Computed values

crystal & space group & system & theory & remark & maximum zone-center phonon frequency (no LO-TO splitting) [1/cm] \\
\hline
Zn$_{3}$CdS$_{4}$ & P$\bar{4}$m2 & on the lattice of CdZn3Se4 & HSE12+SOC & without LO-TO splitting & 284 \\
NiTi & P21/m & -2% uniaxial strain along [100] & PET-OMAD-S (machine-learned potential) & without LO-TO splitting & 259 \\